## Ga2Al4N3As3 [P3m1, no. 156]
MACE-MPA-0 (machine-learned potential) results
remark: without LO-TO splitting
ω_max(Γ): 707 cm⁻¹

## MgV5O12 [C2, no. 5], under uniaxial strain of +1% in the [100] direction
HSE06 results
longest Mg–X distance (X = first-shell neighbor): 2.159 Å
mean strain normal to the load axis: -0.313 %

## Ba2AgTl4Al3 [P-4m2, no. 115]
r2SCAN+rVV10 results
average DOS within approximately ±0.2 eV of the Fermi level: 0.386 states/eV per atom

## Na2Li2ZrS2O2 [C2/m]
r²SCAN results
harmonic average of the effective mass of holes over crystal directions: 0.670 m₀

## Sc2MnRuCo4C2 [I4/mmm, no. 139]
PET-OMat-S (machine-learned potential) results
bulk modulus: 192 GPa

## UV2 [Fd-3m], +1.5% uniaxial strain along [001]
N12 results
average DOS within approximately ±0.2 eV of the Fermi level: 2.118 states/eV per atom
strain energy per atom: 1.867 meV atom⁻¹
longitudinal stress in uniaxial tension (+) or compression (−): 2.656 GPa

## Y3ScGeBiSe2 [Pm, no. 6], in the unit cell of Y3ScGeBiTe2
r²SCAN results
average DOS within approximately ±0.2 eV of the Fermi level: 0.330 states/eV per atom

## CuAs2O6 [P-1, no. 2], under uniaxial strain of -1.6% in the [010] direction
HSE06+D3 results
longest Cu–X distance (X = first-shell neighbor): 2.001 Å
mean strain normal to the load axis: 0.463 %